r2SCAN+rVV10 run on wurtzite AlN(0001) thin-film capacitor with its top and bottom Pt(111) electrodes shorted together, 8 cation planes thick, fcc Pt strained to fit the film, abrupt single-domain model, with 2/3 N added for each outermost cation at its top interface, polarized toward the top interface (remark: not checked against measurements; an electrode reconstructed) finished: mid-film out-of-plane polarization as a fraction of the bulk value = 100 %
r2SCAN+rVV10 run on (001)-oriented polar orthorhombic HfO2 (space group Pca2_1) between short-circuited (110)-oriented chromium electrodes, 8 cation layers thick, bcc Cr strained to match the film, single domain with abrupt interfaces, polarization relative to cubic fluorite (remark: not checked against measurements; the electrode is strained by up to 5.4%) finished: mid-film out-of-plane polarization as a fraction of the bulk value = 102 %
r2SCAN+rVV10 run on a shorted capacitor of wurtzite Al0.67Sc0.33N (0001) between Pt(111) electrodes, 8 cation planes thick, ordered alloy with zigzag chains of the rarer cation, fcc Pt strained to fit the film, abrupt single-domain model, with Al in place of the metal of the electrode's first plane at its top interface, polarized away from the top interface (remark: not checked against measurements; an electrode reconstructed) finished: mid-film out-of-plane polarization as a fraction of the bulk value = 101 %
r2SCAN+rVV10 run on (001)-oriented polar orthorhombic Hf0.5Zr0.5O2 (space group Pca2_1) between short-circuited (110)-oriented molybdenum electrodes, 8 cation planes thick, ordered alloy, bcc Mo strained to fit the film, abrupt single-domain model, polarization counted from cubic fluorite, with Sr in place of all the outermost cations and 1 O removed for each outermost cation at its top interface, polarized toward the top interface (remark: not checked against measurements; the film became distorted at an interface) finished: mid-film out-of-plane polarization as a fraction of the bulk value = 118 %
r2SCAN+rVV10 run on (111)-oriented polar orthorhombic HfO2 (space group Pca2_1) between short-circuited (0001)-oriented ruthenium electrodes, 6 cation planes thick, hcp Ru strained to fit the film, abrupt single-domain model, polarization counted from cubic fluorite, with 1/2 O removed for each outermost cation at its top interface, polarized away from the top interface (remark: not checked against measurements) finished: mid-film out-of-plane polarization as a fraction of the bulk value = 112 %
r2SCAN+rVV10 run on wurtzite Zn0.67Mg0.33O(0001) thin-film capacitor with its top and bottom Rh(111) electrodes shorted together, sharp-interface monodomain model, 8 cation planes, ordered supercell with zigzag minority-cation chains, Rh (fcc, Fm-3m) strained to the film's in-plane cell (remark: not checked against measurements; a band edge is near the Fermi level in r2SCAN+rVV10, so carriers may spill into the film) finished: mid-film out-of-plane polarization as a fraction of the bulk value = 102 %
r2SCAN+rVV10 run on RuAl(110)/Pca2_1-Hf0.5Zr0.5O2(001)/RuAl(110) heterostructure under short-circuit boundary conditions, 8-cation-plane ordered film, CsCl-type RuAl strained to the film lattice, abrupt single-domain model, cubic fluorite as the zero of polarization, 1/2 F added for every outermost cation at the top interface, P directed toward it (remark: not checked against measurements) finished: mid-film out-of-plane polarization as a fraction of the bulk value = 108 %
r2SCAN+rVV10 run on (001)-oriented polar orthorhombic HfO2 (space group Pca2_1) between short-circuited titanium-terminated TiN(111) electrodes, 8 cation planes thick, rock-salt TiN strained to fit the film, abrupt single-domain model, polarization counted from cubic fluorite, with 1/2 O removed and 1/2 F added for each outermost cation at its top interface, polarized toward the top interface (remark: not checked against measurements) finished: mid-film out-of-plane polarization as a fraction of the bulk value = 97 %
r2SCAN+rVV10 run on (001)-oriented polar orthorhombic ZrO2 (space group Pca2_1) between short-circuited titanium-terminated TiN(111) electrodes, 8 cation planes thick, rock-salt TiN strained to fit the film, abrupt single-domain model, polarization counted from cubic fluorite, with 1/2 O removed and 1/2 N added for each outermost cation at its top interface, polarized toward the top interface (remark: not checked against measurements; a band edge is near the Fermi level in r2SCAN+rVV10, so carriers may spill into the film) finished: mid-film out-of-plane polarization as a fraction of the bulk value = 83 %
r2SCAN+rVV10 run on ferroelectric orthorhombic (Pca2_1) Hf0.5Zr0.5O2(001) sandwiched between short-circuited Si-terminated CoSi2(001) electrodes, 8 cation planes thick, ordered alloy, fluorite-type CoSi2 strained to fit the film, abrupt single-domain model, polarization counted from cubic fluorite, with 1/2 F added for each outermost cation at its top interface, polarized toward the top interface (remark: not checked against measurements; the electrode is strained by up to 5.1%) finished: mid-film out-of-plane polarization as a fraction of the bulk value = 100 %
r2SCAN+rVV10 run on wurtzite Al0.67Sc0.33N(0001) thin-film capacitor with its top and bottom Mo(110) electrodes shorted together, 8 cation planes thick, ordered alloy with zigzag chains of the rarer cation, bcc Mo strained to fit the film, single domain, with Mg in place of all the outermost cations at its top interface, polarized away from the top interface (remark: not checked against measurements) finished: mid-film out-of-plane polarization as a fraction of the bulk value = 98 %